First-principles data

At the HSE06 with spin–orbit coupling level, holes in InAs3O9 [Cc] shows a S (900 K, doping 1e+18 cm⁻³) of 780 μV K⁻¹, a S (900 K, doping 1e+19 cm⁻³) of 582 μV K⁻¹, a S (900 K, doping 1e+20 cm⁻³) of 384 μV K⁻¹ and a S (900 K, doping 1e+21 cm⁻³) of 188 μV K⁻¹.

According to HSE06 with spin–orbit coupling, holes in tetragonal magnesium mercury sulfide (MgHgS2) [P-4m2, tetragonal] has a S (900 K, doping 1e+18 cm⁻³) of 756 μV K⁻¹, a S (900 K, doping 1e+19 cm⁻³) of 558 μV K⁻¹, a S (900 K, doping 1e+20 cm⁻³) of 363 μV K⁻¹ and a S (900 K, doping 1e+21 cm⁻³) of 186 μV K⁻¹.

According to HSE06 with spin–orbit coupling, electron carriers in hexagonal potassium thorium fluoride (K2ThF6) [P-62m, hexagonal] has a S (900 K, doping 1e+18 cm⁻³) of -669 μV K⁻¹, a S (900 K, doping 1e+19 cm⁻³) of -471 μV K⁻¹, a S (900 K, doping 1e+20 cm⁻³) of -276 μV K⁻¹ and a S (900 K, doping 1e+21 cm⁻³) of -99 μV K⁻¹.

According to r²SCAN with spin–orbit coupling, electrons in ScHCl [R-3m] (remark: The undoped crystal's own electrons and holes change the coefficient by 10 μV/K or more up to 10²¹ per cm³ at 300 K, up to 10²¹ at 600 K and up to 10²¹ at 900 K, and the second set's often at heavier doping and lower temperature too. Those values hang on the overlap, and on giving electrons and holes the same relaxation time. r2SCAN can close a real gap. HSE06 gives these bands no gap) has a S (900 K, doping 1e+18 cm⁻³) of -40 μV K⁻¹, a S (900 K, doping 1e+19 cm⁻³) of -41 μV K⁻¹, a S (900 K, doping 1e+20 cm⁻³) of -43 μV K⁻¹ and a S (900 K, doping 1e+21 cm⁻³) of -56 μV K⁻¹.

At the r²SCAN with spin–orbit coupling level, holes in monoclinic zinc molybdenum oxide (ZnMoO4) [P2/c, monoclinic] shows a S (900 K, doping 1e+18 cm⁻³) of 849 μV K⁻¹, a S (900 K, doping 1e+19 cm⁻³) of 650 μV K⁻¹, a S (900 K, doping 1e+20 cm⁻³) of 452 μV K⁻¹ and a S (900 K, doping 1e+21 cm⁻³) of 254 μV K⁻¹.

According to HSE06 with spin–orbit coupling, holes in MgInGaF6 [P312] has a S (900 K, doping 1e+18 cm⁻³) of 771 μV K⁻¹, a S (900 K, doping 1e+19 cm⁻³) of 573 μV K⁻¹, a S (900 K, doping 1e+20 cm⁻³) of 375 μV K⁻¹ and a S (900 K, doping 1e+21 cm⁻³) of 186 μV K⁻¹.

At the r²SCAN with spin–orbit coupling level, electron carriers in monoclinic Cd2Si2As3P [C2, monoclinic] shows a S (900 K, doping 1e+18 cm⁻³) of -590 μV K⁻¹, a S (900 K, doping 1e+19 cm⁻³) of -400 μV K⁻¹, a S (900 K, doping 1e+20 cm⁻³) of -242 μV K⁻¹ and a S (900 K, doping 1e+21 cm⁻³) of -117 μV K⁻¹.

At the r²SCAN with spin–orbit coupling level, holes in CaSO4·2H2O [C2/c] (remark: The holes are so heavy that they may hop rather than move in bands, which the calculation assumes) shows a S (900 K, doping 1e+18 cm⁻³) of 925 μV K⁻¹, a S (900 K, doping 1e+19 cm⁻³) of 726 μV K⁻¹, a S (900 K, doping 1e+20 cm⁻³) of 528 μV K⁻¹ and a S (900 K, doping 1e+21 cm⁻³) of 330 μV K⁻¹.